According to DFT-PBE, As incorporated on the S sublattice (As_S) (next to 3 Hf) in HfZrS2Se2 (space group #156) (1 out of 8) (remark: doubtful: it includes the strain energy of another functional's geometry) has a substitution energy of 2.52 eV. According to PET-OMat-S (machine-learned potential), Sn incorporated on the Ga sublattice (Sn_Ga) in CdInGaSe4 (space group #82) (1 out of 5) has a substitution energy of 0.90 eV.